First-principles data

[r2SCAN+rVV10] bare Ru(0001) slab, surface Ru atom (bonded to 9 Ru, and to N and Ti of the adsorbate; 0.2 Å above the adsorbate-free surface's top heavy atom) beside intact adsorbed Ti(NMe2)4, coverage 0.99 per nm²: shortest Ru–Ru bond = 2.66 angstrom, longest Ru-Ru bond distance = 2.83 angstrom, length of the Ru-N bond to the adsorbed species = 2.17 angstrom, length of the Ru-Ti bond to the adsorbed species = 2.77 angstrom